crystal	space group	system	method	remark	calculated band gap [eV]	expt.
trigonal Ti3Fe3CN5	P3m1	-	HSE12s	-	0.0	-
monoclinic Hf5TiRh8In2	P2/m	+2.4% (100) biaxial strain, out-of-plane dimension fixed	HSE06	-	0.0	-
cubic ordered Zn0.25Mg0.75S	P-43m	-	HSE06	-	4.3	-
SrBi2O6	P-31m	+3% uniaxial strain along [11-20], other dimensions held	HSE06	-	2.4	unstrained SrBi2O6 (P-31m): optical gap 2.0 eV (diffuse reflectance)
Sc4FeCo	P4/mmm	-	LDA	-	0.0	-
FePdPt2Ni4	P-4m2	at 6 GPa	mBEEF	-	0.0	-
rhombohedral Mo3Se4	R-3m	-	HSE06	not the ground state	0.0	Mo3Se4 (Chevrel phase, R-3): band gap 0 eV (a metal, no gap)
rhombohedral ZnAl4As4S	R3m	(0001) in-plane biaxial strain of -1.2%	GGA-PBEsol	-	1.2	-
tetragonal Cu2LaYS4	I-4m2	-	revTPSS	-	0.6	-
trigonal Ga2B4N3P3	P3m1	-	GGA-PBEsol	-	0.0	-
hexagonal TiRu6Ge6	P6/mmm	using the TiCo6Ge6 cell parameters	HISS	-	0.0	-
C4H20B4I2N2O6	P-1	at 3 GPa	r²SCAN+D3(BJ)-ATM+SOC	-	3.4	-